Simulation summary

Formula, Symmetry, Case, Functional, Remark, Result
AlMe2Cl adsorbed on amorphous SiO2 with 4.1 F per nm², -, "coverage 0.69 × 10¹⁴ cm⁻², molecular state", ωB97M-V//r2SCAN+rVV10, "not checked against measurements; one small patch, and a learned potential made the glass; counts from the monomer, though the vapour can be largely dimers; the surface is metastable, as it has a lower form; at best metastable, as a reacted form is lower in r2SCAN+rVV10", adsorption energy E_ads (negative = exothermic) -0.73 eV
the reaction Mo(HF)(NH)F2* → Mo(NH)F2* + HF* on Mo/N-terminated β-Mo2N(001), -, -, RPBE//rev-vdW-DF2, -, "intrinsic activation energy of the surface step, from the adsorbed reactant 0.33 eV"
gaseous Mo(CO)5(PMe3), -, name: pentacarbonyl(trimethylphosphine)molybdenum, ωB97M-V without VV10//ωB97X-D3(BJ), not checked against measurements, static isotropic electronic polarizability α_iso 27.7 Å³
YMgCu4, No. 216, "(110)-oriented single crystal, current in the (110) plane at 90° to [1-10], completely diffuse boundary scattering at the surfaces", r2SCAN + a Boltzmann size-effect model, not checked against measurements; its bulk resistivity comes from a calculation that missed its lab check, "line resistivity at 295 K (5 nm CD, aspect ratio 1) 36.5 μΩ cm; line resistivity at 295 K (10 nm CD, aspect ratio 1) 25.1 μΩ cm; line resistivity at 295 K (20 nm CD, aspect ratio 1) 19.2 μΩ cm"
"H/InN(0001), with the reaction site excluded from the H coverage", -, "reaction NH3(g) + CH3* → NH2* + CH4(g) (exchange with a surface group; the molecule's H atom bonds to the surface group's C atom, and the rest of the molecule stays on the surface) at a surface In atom, H on 3 of every 4 surface atoms, including a neighbouring In, 1.30 nm² slab cell", transition-state theory on r2SCAN+rVV10, not checked against measurements, "log10(rate/s⁻¹) per free site from the gas at 1 Torr, 550 °C 3.5; log10(rate/s⁻¹) per free site from the gas at 1 Torr, 700 °C 3.3; log10 k_ads→TS (k in s⁻¹) at 400 °C 3.2; log10 k_ads→TS (k in s⁻¹) at 550 °C 4.9; log10 k_ads→TS (k in s⁻¹) at 700 °C 6.1"
the reaction Ir(chd)* → Ir(cyclo[CH2CHCHCHCHCH])* + H* on Ir(211), -, "chd: 1,3-cyclohexadiene", harmonic transition-state theory on rev-vdW-DF2, "this method missed its lab check on barriers; the barrier may be far too high, as the path may not begin at the reactant's lowest pose", log10 of the rate constant of the forward reaction in s⁻¹ at 200 °C 6.3; log10 of the rate constant of the forward reaction in s⁻¹ at 300 °C 7.5; log10 of the rate constant of the forward reaction in s⁻¹ at 400 °C 8.4; log10 of the backward rate constant in site⁻¹ s⁻¹ at 300 °C and unit coverages 1.5
reaction of SiF3–OSiH3 (model compound for SiO2) with HF and the H3O⁺ ion that cleaves the Si–O linkage in water, -, associative route in 1 M pre-associated etchant with 3 extra explicit solvent waters, DLPNO-CCSD(T)/CBS//B3LYP-D4 plus ωB97M-V/SMD solvation, this method missed its lab check; the change with temperature is unreliable, log10 of the Eyring rate constant per bond (s⁻¹) at 80 °C and 1 M preassociated etchant 4.5
reaction Co(PF3)* → Co* + PF3* on Co/Si-terminated CoSi(100) precovered with 15.4 Si per nm², -, cell cross-section 1.17 nm^2, optB88-vdW//rev-vdW-DF2, "the same calculation in rev-vdW-DF2 missed its lab check on clean surfaces' barriers; the surface itself rearranges; the layer rearranges into a higher form than its reference, and a lower one may exist; the barrier may be too high, as the path starts above the reactants' lowest state", "intrinsic activation energy of the surface step, from the adsorbed reactant 0.96 eV; reverse activation energy relative to the separately adsorbed products 0.34 eV"
gas-phase reaction SiF2(CH3)2 → SiF2CH3 + CH3, -, -, a collision-limit estimate on ωB97M-V//PBE0-D3(BJ) with Lindemann falloff, not checked against measurements, log10 of the upper limit to the rate constant in s⁻¹ at 300 °C in 100 Pa of N2 -19.2
CH2NH(a) → CH2N(a) + H(a) on the Si-terminated (10-12) face of NbSi2, -, -, rev-vdW-DF2, the surface itself rearranges, stretched N-H bond length in the TS geometry (bond breaking) 1.46 angstrom; magnitude of the TS imaginary frequency with the slab atoms held fixed 1318 cm⁻¹; net charge on the adsorbate at the saddle point (Bader partitioning) -1.30 e; ΔE_ZPE‡ for the forward reaction -0.19 eV
clean RuAl(110) surface, -, "Cl atom (bonded to Si, and to Ru of the surface; one of 2 alike) of intact adsorbed SiHCl3, areal coverage of 1.00 per square nanometer", r2SCAN ΔSCF on r2SCAN+rVV10 geometries, "its lab check passed, but had no case like this; at best metastable, as a reacted form is lower", BE(Cl 2p3/2) relative to the Fermi edge with single-line experimental calibration 200.66 eV
splitting of SiH3-OH at its Si-O bond by HF2⁻ dissolved in water, -, "associative attack at 1 molar etchant, with 3 more water molecules included explicitly", ωB97M-V/SMD//B3LYP-D4, this method missed its lab check, "gas-phase electronic contribution to the activation free energy at 25 °C -38.7 kJ/mol; solvation part of ΔG_act (continuum model, T = 25 °C) 37.6 kJ/mol; ZPE contribution to ΔG‡ at 25 °C 9.3 kJ/mol; ΔH‡_thermal (25 °C, excl. ZPE) -3.4 kJ/mol; entropy correction (-TΔS) to the Gibbs activation energy at 25 °C 52.6 kJ/mol"
interstitial nitrogen at the commensurate Ti(0001)/RuAl(110) interface, -, "most stable site, solute coverage 1 per 1.26 nm², surface-cell ratio 10:18, rotation angle 5.3°, Ti strain -2.2% and -4.2%", r2SCAN, "an idealized interface, with no sites tried inside the Ti", smallest N-Al spacing around the N solute 1.91 angstrom; smallest N-Ti spacing around the N solute 1.97 angstrom; smallest N-Ru spacing around the N solute 2.09 angstrom; Voronoi volume VV of solute N 8.3 Å³
"bare NiSi(010), in the setting Pnma, whose b is the shortest axis", -, "surface Ni atom (bonded to 5 Si, and to Cr of the adsorbate; 0.1 Å above the adsorbate-free surface's top heavy atom) beside reacted Cr(CO)6 (split into C5CrO5 (on Ni and Si) and CO (on Ni)), coverage 0.89 per nm²", PBEsol ΔSCF on r2SCAN+rVV10 geometries, "its lab check passed, but had no case like this; the thin slab distorts; the surface is metastable, as it has a lower form; its calibration, in a metal, may not carry over; other products may be lower", BE(Ni 2p3/2) relative to the Fermi edge with single-line experimental calibration 852.96 eV
hydroxylated anatase TiO2 (001) (4.7 terminal OH nm⁻²) loaded with 0.8 HCl nm⁻², -, "removal of one surface atom as H2O(g), 1.28 nm^2 surface supercell", r2SCAN+rVV10, "not checked against measurements; a rebuilt layer, which a real surface needn't reach; an upper bound", "E_rem, lowest value among the sites found, any ligands sourced from the surface 0.97 eV"
Ru cluster with 5 atoms on Cu(111), -, "minimum-energy configuration found, non-reacted with the surface", PBEsol, the same calculation in r2SCAN+rVV10 missed its lab check; its magnetic state differs between methods, "energy released per atom when isolated adatoms aggregate into the cluster (positive if exothermic) 1.81 eV; detachment energy of one atom to an isolated adatom 1.70 eV; formation energy per atom with respect to bulk metal 2.09 eV; average binding energy per atom of the supported cluster, free-atom reference (positive = bound) 5.68 eV; E_frag (3 + 2 atoms, fragments adsorbed) 2.63 eV"